Simulation summary

the Σ29 (423)[11-2] symmetric tilt grain boundary in fcc Rh
functional: r2SCAN + Landauer transport
remark: this method missed its lab check
specific resistance: 0.395 fΩ m²
mean electron reflection probability: 47.3 %
Landauer conductance per area: 1.196 ×10¹⁵ S/m²

complex stacking fault on (1 1 1) with displacement vector 1/6[1 1 -2] in L12 Al3Sc
functional: PBEsol + Landauer transport
remark: the same calculation in r2SCAN missed its lab check on pure metals' clean boundaries
specific resistance: 0.954 fΩ m²
mean electron reflection probability: 34.3 %
Landauer conductance per area: 0.3592 ×10¹⁵ S/m²

Σ77 (8-23)[11-2] symmetric tilt grain boundary in CsCl-type RuAl
functional: r2SCAN + Landauer transport
remark: this method missed its lab check on pure metals' clean boundaries
specific resistance: 0.853 fΩ m²
mean electron reflection probability: 53.2 %
Landauer conductance per area: 0.6235 ×10¹⁵ S/m²

the MnP-type PtSi(010) / 7 atomic planes of Ta-terminated rock-salt TaN(111) / MnP-type PtSi(010) junction, listed from the bottom up, matched at 1:4:1 surface cells, strained by up to 2.9%, each crystal's close-packed rows turned from the last one's by 15° then 15°
functional: LAK + Landauer transport
remark: the same calculation in r2SCAN missed its lab check on sharp joins of pure metals; an idealized interface; a layer is distorted or partly rebuilt
specific resistance: 4.01 fΩ m²
mean electron reflection probability: 62.3 %
Landauer conductance per area: 0.1553 ×10¹⁵ S/m²

the Σ15 (5-12)[11-2] symmetric tilt grain boundary in CsCl-type IrAl
functional: PBEsol + Landauer transport
remark: the same calculation in r2SCAN missed its lab check on pure metals' clean boundaries
specific resistance: 5.66 fΩ m²
mean electron reflection probability: 65.1 %
Landauer conductance per area: 0.1152 ×10¹⁵ S/m²

bcc molybdenum (110) junction with an approximately 15 Å thick melt-quenched TiN film at the interface, the lowest in energy of 3 small samples, listed from the bottom up, close-packed rows parallel
functional: PBEsol + Landauer transport
remark: the same calculation in r2SCAN missed its lab check on sharp joins of pure metals; a learned potential made the glass
specific resistance: 4.66 fΩ m²
mean electron reflection probability: 84.8 %
Landauer conductance per area: 0.1820 ×10¹⁵ S/m²

fcc Cu(111) / 4 atomic planes of fcc Ir(111) / fcc Cu(111) junction, listed from the bottom up, matched at 13:12:13 surface cells, strained by up to 2.1%, each crystal's close-packed rows turned from the last one's by 16° then 16°, the two leads aligned
functional: PBEsol + Landauer transport
remark: the same calculation in r2SCAN missed its lab check on sharp joins of pure metals; an idealized interface
specific resistance: 0.517 fΩ m²
mean electron reflection probability: 36.5 %
Landauer conductance per area: 0.7051 ×10¹⁵ S/m²

MnP-type NiSi(010) / Si-terminated fluorite NiSi2(111) junction, listed from the bottom up, matched at 4:9 surface cells, strained by up to 1.7%, each crystal's close-packed rows turned from the last one's by 13°
functional: LAK + Landauer transport
remark: the same calculation in r2SCAN missed its lab check on sharp joins of pure metals; an idealized interface
specific resistance: 3.61 fΩ m²
mean electron reflection probability (incident from the lower NiSi): 66.9 %
mean electron reflection probability (incident from the upper NiSi2): 65.8 %
Landauer conductance per area: 0.1837 ×10¹⁵ S/m²

the Σ3 (55-1)/(117)[1-10] asymmetric tilt grain boundary in bcc W
functional: PBEsol + SOC + Landauer transport
remark: the same calculation in r2SCAN missed its lab check
specific resistance: 1.74 fΩ m²
mean electron reflection probability (incident from the (55-1) grain): 56.2 %
mean electron reflection probability (incident from the (117) grain): 59.2 %
Landauer conductance per area: 0.3323 ×10¹⁵ S/m²

Σ83 (735)[11-2] symmetric tilt grain boundary in fcc Al
functional: LAK + Landauer transport
remark: the same calculation in r2SCAN missed its lab check
specific resistance: 0.420 fΩ m²
mean electron reflection probability: 36.5 %
Landauer conductance per area: 0.8692 ×10¹⁵ S/m²

the fcc Cu(111) / 4 atomic planes of rock-salt TaN(001) / fcc Cu(111) junction, listed from the bottom up, matched at 5:3:5 surface cells, strained by up to 2.8%, each crystal's close-packed rows turned from the last one's by 14° then 14°, the two leads aligned
functional: r2SCAN + Landauer transport
remark: this method missed its lab check on sharp joins of pure metals; an idealized interface
specific resistance: 2.49 fΩ m²
mean electron reflection probability: 73.4 %
Landauer conductance per area: 0.2955 ×10¹⁵ S/m²

Σ = 5 (310)/[001] symmetric tilt grain boundary of FCC Ag
functional: r2SCAN + Landauer transport
remark: this method missed its lab check
specific resistance: 0.148 fΩ m²
mean electron reflection probability: 11.5 %
Landauer conductance per area: 0.7782 ×10¹⁵ S/m²

Σ3 (11-1)/(-1-15)[1-10] asymmetric tilt grain boundary in rock-salt HfN
functional: LAK + Landauer transport
remark: the same calculation in r2SCAN missed its lab check on pure metals' clean boundaries
specific resistance: 1.88 fΩ m²
mean electron reflection probability (incident from the (11-1) grain): 69.3 %
mean electron reflection probability (incident from the (-1-15) grain): 66.9 %
Landauer conductance per area: 0.3624 ×10¹⁵ S/m²

Σ5 (110)/(7-10)[001] asymmetric tilt grain boundary in bcc Ta
functional: r2SCAN + Landauer transport
remark: this method missed its lab check; may depend on the cell's size
specific resistance: 0.831 fΩ m²
mean electron reflection probability (incident from the (110) grain): 58.4 %
mean electron reflection probability (incident from the (7-10) grain): 59.9 %
Landauer conductance per area: 0.7118 ×10¹⁵ S/m²

junction of two C11b-phase MoSi2(110) electrodes with interfacial N at an areal density of 11.3 atoms nm⁻², listed from the bottom up, close-packed rows parallel
functional: LAK + Landauer transport
remark: the same calculation in r2SCAN missed its lab check on sharp joins of pure metals; an idealized interface; sensitive to the cell, as the crystal has few channels; a lower structure may exist
specific resistance: 42.2 fΩ m²
mean electron reflection probability: 81.5 %
Landauer conductance per area: 0.01931 ×10¹⁵ S/m²

Σ61 (11 1 0)[001] symmetric tilt grain boundary in bcc Mo
functional: r2SCAN + Landauer transport
remark: this method missed its lab check; may not be converged
specific resistance: 0.321 fΩ m²
mean electron reflection probability: 28.5 %
Landauer conductance per area: 0.8873 ×10¹⁵ S/m²